CdInPSe (R3m) by HSE06 → computed energy gap 1.34 eV
Sr2HgO3 (I4/mmm) by r²SCANh → computed energy gap 1.28 eV
Cs2MgI4 (I4/mmm) by LDA → computed energy gap 2.42 eV
Ca2HfZrSb4 (P2/m) by MS-PBEl → ΔH_f -0.76 eV per atom